Computed values

[detailed balance with unit sticking on optB88-vdW//rev-vdW-DF2] Ir(C2H4)2Cp adsorbed on Si-terminated IrSi(011) (axes b < a < c) (remark: the same calculation in rev-vdW-DF2 missed its lab check on binding energies; an adsorbed state has a lower form, perhaps behind a barrier): log10(kd/s⁻¹) for desorption at 200 °C = 6.5, log10(kd/s⁻¹) for desorption at 300 °C = 8.5, log10(kd/s⁻¹) for desorption at 400 °C = 9.9
[detailed balance with unit sticking on rev-vdW-DF2] Al(CH3)BrCl adsorbed on Al-terminated Al3Ti(110) (remark: this method missed its lab check on binding energies): log10(kd/s⁻¹) for desorption at 200 °C = -1.4, log10(kd/s⁻¹) for desorption at 300 °C = 1.8, log10(kd/s⁻¹) for desorption at 400 °C = 4.1
[detailed balance with unit sticking on rev-vdW-DF2] CH3F/MoSi2(110) (tetragonal phase, Mo/Si-terminated) (remark: this method missed its lab check on binding energies): log10(kd/s⁻¹) for desorption at 200 °C = 11.1, log10(kd/s⁻¹) for desorption at 300 °C = 11.7, log10(kd/s⁻¹) for desorption at 400 °C = 12.0
[detailed balance with unit sticking on rev-vdW-DF2] surface-bound C2H6 on aluminum-terminated Al3Ta(110) (remark: this method missed its lab check on binding energies): log10(kd/s⁻¹) for desorption at 200 °C = 12.0, log10(kd/s⁻¹) for desorption at 300 °C = 12.2, log10(kd/s⁻¹) for desorption at 400 °C = 12.3
[detailed balance with unit sticking on r²SCAN+rVV10//rev-vdW-DF2] NH3 adsorbed on Pt(111) (remark: the same calculation in rev-vdW-DF2 missed its lab check on binding energies): log10(kd/s⁻¹) for desorption at 200 °C = 2.0, log10(kd/s⁻¹) for desorption at 300 °C = 4.3, log10(kd/s⁻¹) for desorption at 400 °C = 5.8
[detailed balance with unit sticking on r²SCAN+rVV10//rev-vdW-DF2] cyclo[CH2CH2CH2CH2CH2CH2] adsorbed on Mo/N-terminated β-Mo2N(001) (remark: the same calculation in rev-vdW-DF2 missed its lab check on binding energies): log10(kd/s⁻¹) for desorption at 200 °C = 6.8, log10(kd/s⁻¹) for desorption at 300 °C = 8.3, log10(kd/s⁻¹) for desorption at 400 °C = 9.2
[detailed balance with unit sticking on optB88-vdW//rev-vdW-DF2] CH3NCH2 adsorbed on Si-terminated ZrSi2(021) (axes c < a < b) (remark: the same calculation in rev-vdW-DF2 missed its lab check on binding energies): log10(kd/s⁻¹) for desorption at 200 °C = 0.1, log10(kd/s⁻¹) for desorption at 300 °C = 3.3, log10(kd/s⁻¹) for desorption at 400 °C = 5.4
[detailed balance with unit sticking on optB88-vdW//rev-vdW-DF2] WI4 adsorbed on Si-terminated tetragonal WSi2(112) (remark: the same calculation in rev-vdW-DF2 missed its lab check on binding energies; the surface itself rearranges; some starts fell apart, so it may be short-lived): log10(kd/s⁻¹) for desorption at 200 °C = -20.9, log10(kd/s⁻¹) for desorption at 300 °C = -14.2, log10(kd/s⁻¹) for desorption at 400 °C = -9.4
[detailed balance with unit sticking on r²SCAN+rVV10//rev-vdW-DF2] HN(CH3)2/γ-TiAl(110) (Al-terminated) (remark: the same calculation in rev-vdW-DF2 missed its lab check on binding energies; the slab's lower magnetic state isn't used): log10(kd/s⁻¹) for desorption at 200 °C = 4.5, log10(kd/s⁻¹) for desorption at 300 °C = 6.6, log10(kd/s⁻¹) for desorption at 400 °C = 8.0
[detailed balance with unit sticking on r²SCAN+rVV10//rev-vdW-DF2] Ru(CO)5 adsorbed on Ru/Si-terminated CsCl-type RuSi(110) (remark: the same calculation in rev-vdW-DF2 missed its lab check on binding energies): log10(kd/s⁻¹) for desorption at 200 °C = -4.7, log10(kd/s⁻¹) for desorption at 300 °C = -0.8, log10(kd/s⁻¹) for desorption at 400 °C = 2.0
[detailed balance with unit sticking on rev-vdW-DF2] cyclo[CH(SiI3)CHCHCHCH]/RhSi(011) (MnP type, Si termination, axes b < a < c) (remark: this method missed its lab check on binding energies): log10(kd/s⁻¹) for desorption at 200 °C = 0.2, log10(kd/s⁻¹) for desorption at 300 °C = 3.6, log10(kd/s⁻¹) for desorption at 400 °C = 6.0
[detailed balance with unit sticking on RPBE//rev-vdW-DF2] CH3CH2NHCH3 on Ni-terminated δ-Ni2Si(100), axes b < a < c (remark: the same calculation in rev-vdW-DF2 missed its lab check on binding energies): log10(kd/s⁻¹) for desorption at 200 °C = 11.5, log10(kd/s⁻¹) for desorption at 300 °C = 12.5, log10(kd/s⁻¹) for desorption at 400 °C = 13.1
[detailed balance with unit sticking on rev-vdW-DF2] CO adsorbed on Si-terminated Mo3Si(110) (remark: this method missed its lab check on binding energies): log10(kd/s⁻¹) for desorption at 200 °C = -1.4, log10(kd/s⁻¹) for desorption at 300 °C = 1.5, log10(kd/s⁻¹) for desorption at 400 °C = 3.6
[detailed balance with unit sticking on RPBE//rev-vdW-DF2] H2 adsorbed on Al/Sc-terminated Al3Sc(111) (remark: the same calculation in rev-vdW-DF2 missed its lab check on binding energies): log10(kd/s⁻¹) for desorption at 200 °C = 13.8, log10(kd/s⁻¹) for desorption at 300 °C = 13.8, log10(kd/s⁻¹) for desorption at 400 °C = 13.8
[detailed balance with unit sticking on RPBE//rev-vdW-DF2] MoCl4/Mo(111) adsorption system (remark: the same calculation in rev-vdW-DF2 missed its lab check on binding energies; some starts fell apart, so it may be short-lived): log10(kd/s⁻¹) for desorption at 200 °C = -21.5, log10(kd/s⁻¹) for desorption at 300 °C = -14.7, log10(kd/s⁻¹) for desorption at 400 °C = -9.9
[detailed balance with unit sticking on optB88-vdW//rev-vdW-DF2] CH3 adsorbed on Ru(0001) (remark: the same calculation in rev-vdW-DF2 missed its lab check on binding energies): log10(kd/s⁻¹) for desorption at 200 °C = -7.6, log10(kd/s⁻¹) for desorption at 300 °C = -3.4, log10(kd/s⁻¹) for desorption at 400 °C = -0.5